{"formula": "CaMgGe", "sg": "Pnma", "case": "(100) face, 11.1 Å thick layer", "xc": "HSE06", "valence band maximum below the vacuum level [eV]": 2.19}
{"formula": "CdBr2", "sg": "R-3m", "case": "sheet, 3 layers", "xc": "LDA", "electron effective mass [m_0]": 0.26}
{"formula": "Hf2Co3Si4", "sg": "P21/c", "xc": "r²SCAN-L", "remark": "doubtful: it includes the strain energy of another functional's geometry", "enthalpy of formation [eV/atom]": -0.66}
{"formula": "Sr3Co2O4Cl2", "sg": "I4/mmm", "case": "(101) surface, 11.4 Å film", "xc": "PBEsol", "spin polarisation of the electronic states near the Fermi level [%]": -83.63, "largest local magnetic moment (spin contribution) [μ_B]": 2.095}
{"formula": "V2Fe2PtNi3", "sg": "I4mm", "xc": "vdW-DF2", "net spin moment [μ_B/atom]": 0.74}
{"formula": "CaMgN12", "sg": "F222", "xc": "HLE16", "mean high-frequency relative permittivity": 2.816, "directionally averaged long-wavelength refractive index": 1.678}
{"formula": "TiTaMoRu", "sg": "F-43m", "case": "substitutional tungsten impurity at the molybdenum site (W_Mo), 1/8 substitution", "xc": "PET-OMAD-S (machine-learned potential)", "substitution energy E_sub [eV]": 0.41}
{"formula": "TiPdZnAl", "sg": "F-43m", "case": "(110) face, 8.7 Å thick layer", "xc": "r2SCAN", "theoretical energy gap [eV]": 0.00}